| Compound | Symmetry | Theory | Mean distance from the Pt site to its 4 nearest neighbours [Å] |
|---|---|---|---|
| PtAs₂ | No. 15 | r2SCAN | 2.430 |